Computed values

compound  symmetry  theory  mean atomic volume [Å^3/atom]
Cd5Mg2Te7  R3m, rhombohedral  DFT (r2SCAN)  34.8
RuW5Mo6  Immm, orthorhombic  PET-OMat-S (machine-learned potential)  15.8